First-principles data

HSE06 gives the Ti_Hf–Fᵢ complex in monoclinic HfO₂ (charge -2, spin 1/2, about C1 symmetry, nucleus: O with 1 Ti at 1.99 Å and 2 Hf at 2.01 to 2.02 Å, 1.99 Å from the atom with the most spin) an isotropic ¹⁷O hyperfine coupling a of 4.83 MHz, an axial ¹⁷O hyperfine coupling b (A∥ = a + 2b) of -2.14 MHz, a quadrupole coupling eQVzz/h of ¹⁷O of 1.80 MHz, a field-gradient asymmetry η of 0.56, a net spin on the atom (in its Voronoi cell) of 0.016 electrons and a net s spin on the atom (in its PAW sphere) of -0.001 electrons.